Al<sub>4</sub>Te<sub>2</sub>SeS [P3m1] by r2SCAN+D3(BJ) -> conduction-band effective mass 0.60 m₀
Ta2Nb4CN2 [C2], -0.5% uniaxial strain along [001] by r2SCAN -> longest Nb bond length in the first coordination shell 2.177 angstrom, average Poisson strain 0.140 %
H-LaBO3 [P21/m], +2% uniaxial strain along [001], other dimensions held by HSE06 -> computed smallest direct gap 6.476 eV
ordered Sn<sub>0.75</sub>Si<sub>0.25</sub> [P-4m2], under uniaxial strain of -0.8% in the [110] direction by GFN1-xTB (tight binding) -> energy relative to the unstrained structure 0.246 meV atom⁻¹, applied uniaxial stress (σ > 0 for tension) -0.319 GPa